First-principles data

PBE0-D3(BJ) on r²SCAN+rVV10 geometries gives one Kr atom in amorphous GeS2 (remark: not checked against measurements; a learned potential made the glass; in some cells what the saddle joins is unconfirmed, or the barrier is only a lower bound for its path) an activation energy for permeation, from the gas phase to the top of the easiest path through the glass (median of 5 cells) of 0.52 eV and a median diffusion barrier over 5 cells (highest point on the lowest-barrier path through the glass, relative to the lowest-energy site) of 0.87 eV.
r²SCAN on r²SCAN+rVV10 geometries predicts that one Ar atom in glassy SiO_x at x = 1.5 (Si44O66 structural model) (at one cell's bottleneck, in a ring of 8 Si and 7 O atoms, centred 2.11 Å from the nearest atom of the undisturbed glass, closest contact Ar to O 2.58 Å) (remark: not checked against measurements; the glass is a bond-switching model) has an activation energy of permeability (peak of the lowest-barrier path across the glass, gas-phase reference) of 1.38 eV and a diffusion barrier (highest point on the lowest-barrier path through the glass, relative to the lowest-energy site) of 1.42 eV.
PBE0-D3(BJ) on r²SCAN+rVV10 geometries gives one triplet O2 molecule in BSG dielectric containing four boron atoms per 15 silicon atoms (represented by Si30B8O72) (remark: not checked against measurements; the glass is a bond-switching model; the search can miss sites where the gas takes an electron or reacts) an activation energy for permeation, from the gas phase to the top of the easiest path through the glass (median of 5 cells) of 0.72 eV and a median diffusion barrier over 5 cells (highest point on the lowest-barrier path through the glass, relative to the lowest-energy site) of 0.94 eV.
PBE0-D3(BJ) on r²SCAN+rVV10 geometries gives one Kr atom in amorphous MgAl2O4 network (at one cell's bottleneck, in a ring of 5 Al, 1 Mg and 6 O atoms, centred 1.3 Å from the nearest atom of the undisturbed glass, closest contact Kr to O 2.50 Å) (remark: not checked against measurements; a learned potential made the glass; bonds of the glass change; a lower path may be missing) an activation energy of permeability (peak of the lowest-barrier path across the glass, gas-phase reference) of 5.51 eV and a diffusion barrier (highest point on the lowest-barrier path through the glass, relative to the lowest-energy site) of 3.55 eV.
PBE0-D3(BJ) on r²SCAN+rVV10 geometries gives one CO molecule in amorphous As2Se3 network (bottleneck of one cell, d(center–nearest atom) = 2.23 Å in the unperturbed host, guest–host d_min = 3.00 Å for C···Se) (remark: not checked against measurements; a learned potential made the glass; a lower path may be missing) an activation energy of permeability (peak of the lowest-barrier path across the glass, gas-phase reference) of 0.73 eV and a diffusion barrier (highest point on the lowest-barrier path through the glass, relative to the lowest-energy site) of 0.90 eV.
PBE0-D3(BJ) on r²SCAN+rVV10 geometries predicts that one He atom in amorphous LaAlO3 (at one cell's bottleneck, in a ring of 1 Al, 3 La and 4 O atoms, centred 1.21 Å from the nearest atom of the undisturbed glass, closest contact He to O 2.15 Å) (remark: not checked against measurements; a learned potential made the glass; bonds of the glass change; the top is approximate, as no saddle converged) has an activation energy of permeability (peak of the lowest-barrier path across the glass, gas-phase reference) of 1.21 eV and a diffusion barrier (highest point on the lowest-barrier path through the glass, relative to the lowest-energy site) of 1.03 eV.
rev-vdW-DF2 on r²SCAN+rVV10 geometries gives one NO molecule in glassy phosphosilicate network of composition Si32P4O74 with 0.125 P atoms per Si (at one cell's bottleneck, in a ring of 6 Si, 2 P and 8 O atoms, centred 1.5 Å from the nearest atom of the undisturbed glass, closest contact N to O 2.16 Å) (remark: not checked against measurements; the glass is a bond-switching model; the search can miss sites where the gas takes an electron or reacts) an activation energy of permeability (peak of the lowest-barrier path across the glass, gas-phase reference) of 0.87 eV and a diffusion barrier (highest point on the lowest-barrier path through the glass, relative to the lowest-energy site) of 1.13 eV.
r²SCAN+rVV10 gives one Kr atom in amorphous hydrogenated silicon with 10 at.% hydrogen content (simulated as H12Si108) (at one cell's bottleneck, in a ring of 8 Si atoms, centred 2.17 Å from the nearest atom of the undisturbed glass, closest contact Kr to Si 2.82 Å) (remark: not checked against measurements; a learned potential made the glass; bonds of the glass change; a lower path may be missing) an activation energy of permeability (peak of the lowest-barrier path across the glass, gas-phase reference) of 5.50 eV, a diffusion barrier (highest point on the lowest-barrier path through the glass, relative to the lowest-energy site) of 5.61 eV and a zero-point vibrational energy correction to the permeation barrier height of 0.02 eV.